r²SCAN on r²SCAN+rVV10 geometries run on aminated monoclinic HfO2(001) with 3.8 × 10¹⁴ cm⁻² bridging NH2 and 3.8 × 10¹⁴ cm⁻² bridging OH, F atom (bonded to B; accepting an H bond from N, accepting an H bond from O) of intact adsorbed BF3, coverage 0.95 per nm² (remark: the surface is metastable, as it has a lower form) finished: ground-state Bader charge of F = -0.84 e, Bader atomic charge q(F) in the core-hole final state, hole charge counted = -0.03 e, increase in the adsorbate's Bader electron population with the core hole (an overestimate of the charge transfer) = 0.15
r²SCAN on r²SCAN+rVV10 geometries run on bare (10-10) face of AlN, F atom (bonded to C, and to Al of the surface; F-C 1.50 Å, F-surface Al 1.95 Å) of intact adsorbed hexafluoroacetylacetone (enol), coverage 1.08 per nm² (remark: at best metastable, as a reacted form is lower) finished: ground-state Bader charge of F = -0.69 e, Bader atomic charge q(F) in the core-hole final state, hole charge counted = -0.01 e, increase in the adsorbate's Bader electron population with the core hole (an overestimate of the charge transfer) = 0.15
DFT-r2SCAN run on 4H-SiC (space group P63mc), F on C's site next to Ge on Si's site, 4H polytype, charge -1, on the C site with 4 Si at 1.88 to 1.90 Å and the Si site with 4 C at 1.88 to 1.89 Å, atom: F with 1 Si at 1.64 Å, part of the defect finished: ground-state Bader charge of F = -0.94 e
r²SCAN on r²SCAN+rVV10 geometries run on hydroxylated hexagonal La2O3(0001), with 10.0 OH per nm², F atom (in ClF, which has no bond to the surface; bonded to Cl) of reacted ClF3 (split into ClF2 (on La) and F (on La)), coverage 0.83 per nm² (remark: one of several forms of this termination; the surface is metastable, as it has a lower form; other products may be lower) finished: ground-state Bader charge of F = -0.50 e
r²SCAN on r²SCAN+rVV10 geometries run on bare β-Si3N4(0001), F atom (bonded to C, and to Si of the surface) of intact adsorbed CHF3, coverage 0.67 per nm² (remark: the surface is metastable, as it has a lower form; at best metastable, as a reacted form is lower; less sure, as electrons probably drifted into a level that the hole pulls down) finished: Bader atomic charge q(F) in the core-hole final state, hole charge counted = -0.03 e, increase in the adsorbate's Bader electron population with the core hole (an overestimate of the charge transfer) = 0.19
r²SCAN on r²SCAN+rVV10 geometries run on bare (100) face of TiN, F atom (bonded to Ta, and to Ti of the surface; one of 4 alike) of intact adsorbed TaF5, coverage 0.86 per nm² finished: ground-state Bader charge of F = -0.72 e, Bader atomic charge q(F) in the core-hole final state, hole charge counted = -0.03 e, increase in the adsorbate's Bader electron population with the core hole (an overestimate of the charge transfer) = 0.62
r²SCAN on r²SCAN+rVV10 geometries run on pristine cobalt (0001) substrate, F atom (in F5W; bonded to W) of the adsorbed product of the step WF6 → WF5* + F*, coverage 1.19 per nm² (remark: the product may have lower forms) finished: ground-state Bader charge of F = -0.59 e, Bader atomic charge q(F) in the core-hole final state, hole charge counted = 0.03 e, increase in the adsorbate's Bader electron population with the core hole (an overestimate of the charge transfer) = 0.83
r²SCAN on r²SCAN+rVV10 geometries run on GaN(10-10) fully covered with Ga-NH2 and N-H groups (one NH2 per top Ga, one H per top N), F atom (no bond to the surface; accepting 3 H bonds from N) of reacted HF (split into F (with no bond to the surface) and H (on N)), coverage 1.01 per nm² (remark: other products may be lower) finished: ground-state Bader charge of F = -0.83 e, Bader atomic charge q(F) in the core-hole final state, hole charge counted = -0.02 e, increase in the adsorbate's Bader electron population with the core hole (an overestimate of the charge transfer) = 0.20
DFT-r2SCAN run on HfN (space group Fm-3m), F on N's site at the coherent twin boundary through the cations on (111) finished: Bader charge on F at the site closest to the fault plane = -0.93 e, nearest-neighbor distance of F on the site nearest the fault plane = 2.361 Å, QTAIM charge of F at a site remote from the fault = -0.94 e, nearest-neighbor distance of F far from the fault = 2.456 Å, ΔV_rel at a site remote from the fault plane = 4.6 Å³
DFT-r2SCAN run on CdSe (space group P6_3mc), F on Se's site at the I2 stacking fault on (0001), charge +1 finished: Bader charge on F at the site closest to the fault plane = -0.80 e, nearest-neighbor distance of F on the site nearest the fault plane = 2.377 Å, QTAIM charge of F at a site remote from the fault = -0.80 e, nearest-neighbor distance of F far from the fault = 2.373 Å
r²SCAN on r²SCAN+rVV10 geometries run on pristine bixbyite-type In2O3(111), F atom (in F5W; bonded to W; F-W 1.88 Å) of reacted WF6 (split into F5W (on In and O) and F (on In)), coverage 0.56 per nm² (remark: other products may be lower; less sure, as electrons probably drifted into a level that the hole pulls down) finished: Bader atomic charge q(F) in the core-hole final state, hole charge counted = 0.05 e, increase in the adsorbate's Bader electron population with the core hole (an overestimate of the charge transfer) = 0.34
DFT-r2SCAN run on single F atom inserted into amorphous WN, in one cell, at the most stable site, with nearby atoms W 2.22, W 2.25, W 2.26, N 2.48 Å away (remark: a most stable site has a host atom moved to another place, and a lower one may have been missed; a learned potential made the glass) finished: AIM charge of F = -0.77 e, approximate partial molar volume of fluorine (per atom) = 1.5 Å³, maximum host-atom displacement d_max (found for nitrogen) = 2.03 Å
r²SCAN on r²SCAN+rVV10 geometries run on pristine aluminum (111) substrate, F atom (bonded to C; one of 6 alike) of intact adsorbed hexafluoroacetylacetone (enol), coverage 0.91 per nm² finished: ground-state Bader charge of F = -0.67 e, CLS_max − CLS_min for F 1s over like atoms (initial state) = 0.49 eV
r²SCAN on r²SCAN+rVV10 geometries run on Si0.5Ge0.5(100)-(2×1) slab whose dimer atoms each carry one Cl, F atom (in FN; bonded to N) of reacted NF3 (split into FN (on Ge and Si), F (on Si) and F (on Ge)), coverage 0.82 per nm² (remark: one random arrangement of the alloy; other products may be lower; less sure, as electrons probably drifted into a level that the hole pulls down) finished: Bader atomic charge q(F) in the core-hole final state, hole charge counted = 0.10 e, increase in the adsorbate's Bader electron population with the core hole (an overestimate of the charge transfer) = 0.57
DFT-r2SCAN run on monoclinic ZrO2 (space group P21/c), Cl on O's site next to F on O's site, charge 0, on the O site with 3 Zr at 2.05 to 2.16 Å, atom: F with 3 Zr at 2.16 to 2.32 Å, 5 O at 2.51 to 2.74 Å and 1 Cl at 2.59 Å, part of the defect finished: ground-state Bader charge of F = -0.81 e
r²SCAN on r²SCAN+rVV10 geometries run on F/Si(111) (1 ML, one F on each top Si), surface F atom (bonded to B of the adsorbate; 2.7 Å above the adsorbate-free surface's top heavy atom) beside reacted BCl3 (split into BCl2F (with F from the slab, with no bond to the surface) and Cl (on Si)), coverage 0.87 per nm² (remark: an idealized termination; other products may be lower) finished: ground-state Bader charge of F = -0.82 e, Bader atomic charge q(F) in the core-hole final state, hole charge counted = -0.01 e